Computed values

DFT (PBE) predicts that Cu2CdGeO4 (space group P-3m1) has a volume per atom of 14 Å³ per atom.